Calculated properties

At the r2SCAN+rVV10 level, the reaction SiH2I2 → SiHI2* + H* on bare (111) face of copper (simulation cell cross-section 0.88 nm²) shows a transition-state Bader charge of the reacting Cu atom of -0.06 e, a transition-state Bader charge of the reacting Si atom of 1.57 e and a transition-state Bader charge of the reacting H atom of -0.31 e.